Computed values

At the r²SCAN level, Ge$_2$MoSi$_4$Ti$_2$ (001) (C222, No. 21) (19.6 Å film) shows a work function of 3.73 eV.